DFT results

formula & space group & system & method & result & observed \\
\hline
Sr2As & I4/mmm & neutral As self-interstitial, calculated in a cell of 30 atoms & LDA & calculated energy gap between occupied and unoccupied states 0.000 eV & - \\
Mg2HfO4 & C2/m & - & GGA-PBEsol & enthalpy of formation -3.02 eV per atom & - \\
(10-10) Cs2SnCl6 surface & P-3m1 & 6.2 Å thin film & HSE & surface energy 0.10 J/m^2 & - \\
delafossite AgInO2 & - & Te dopant on an In site, substituted fraction x = 1/7 & HSE & calculated largest spacing between adjacent energy levels near the Fermi level 1.820 eV; calculated energy gap between occupied and unoccupied states 0.000 eV & undoped AgInO2 (α, delafossite, R-3m): band gap = 1.92 eV \\
In2SbSe & P4/mmm & (110) surface, 14.8 Å film & HSE & calculated bandgap 0.00 eV & - \\
(001) Ba2SnBi2 surface & Immm & 5.1 Å thin film & r2SCAN+SOC & surface energy 0.73 J/m^2 & - \\
fluorite-type PtSn2 & - & Ta dopant on a Pt site, substituted fraction x = 1/8 & r²SCAN & unit-cell edge length a 6.501 Å; average distance from the dopant site to its 8 nearest neighbors 2.836 Å; relative change in volume per atom 0.919 % & - \\
Al2Se3 & I41md & neutral vacancy on the Se sublattice (2-fold site), calculated in a cell of 30 atoms & MS1 & calculated largest spacing between adjacent energy levels near the Fermi level 1.465 eV; calculated energy gap between occupied and unoccupied states 1.465 eV & undoped Al2Se3 (defect wurtzite, P63mc): band gap = 3.1 eV (300 K) \\